First-principles data

When V_Cu⁰ (next to 8 Ag and 4 Cu) in Ag5Cu3 [Cm] (32-atom simulation cell) is calculated with HISS, the density of states within about 0.4 eV of the Fermi energy is 0.223 states/eV per atom.

When Cu substituting for Pd in Fe3PtPdNi3 [P4mm] (1 in 4) is calculated with HSE06 hybrid DFT (remark: doubtful: the cells may be in different spin or electronic states, so their differences needn't come from the stated change), the density of states within about 0.4 eV of the Fermi energy is 0.352 states/eV per atom, the near-E_F spin polarization is -54.55 % and the net μ_spin per cell is 50.57 μB.